[PBE hop and exchange barriers with kinetic Monte Carlo] Pd deposited on +2%-strained Pd(100) at 430 K and 0.3 ML/s: fraction of atoms that exchange places with seed atoms = 0.0 %
[PBE hop and exchange barriers with kinetic Monte Carlo] Au film deposited at 0.1 ML/s on the Pd(100) substrate held at 400 K: fraction of atoms that exchange places with seed atoms = 0.2 %